DFT results

When a S dopant on an O site in m-HfO2 (O site type: 3 × Hf at mean 2.08 Å, spin polarization 0 μB at q = +2 and 1 μB at q = +1) is calculated with HSE06 (remark: it has rearranged away from the named sites; one charge is never the lowest (negative U); such values missed their lab check), the free-to-bound emission linewidth at 0 K (electron capture in charge state +2) is 0.58 eV.